First-principles data

According to HSE06 on r2SCAN geometries, an O atom (bonded to 1 Ga and 2 Zn; 3.86 Å from the defect) at interstitial H (charge +1; as a hydroxyl; nearest metals Zn at 2.4 Å, Zn at 2.5 Å, Zn at 2.5 Å, Ga at 3.0 Å and Zn at 3.0 Å) in amorphous ternary oxide containing gallium and zinc in a mole ratio of 1 to 1 (remark: such values missed their lab check; a learned potential made the glass) has a ¹⁷O C_Q of 5.31 MHz.